Compound & System & Method & Remark & net growth per cycle (GPC) of Mo at 400 °C [atoms/nm²] \\
\hline
thermal ALD of Mo on Mo(321) from MoCl4, then O2, then H2 & doses: 10 Pa for 2 s then 100 Pa for 10 s then 100 Pa for 10 s, with 5 s purges & a mean-field microkinetic model on RPBE//rev-vdW-DF2 (worse than guessing on published processes) & this model missed its lab check; every site acts as a step edge in the model; saturation is unsure, as dense layers rebuild the surface; etching; that may be false, as this functional puts deposition too far uphill; etching may be this functional's error & -9.6 \\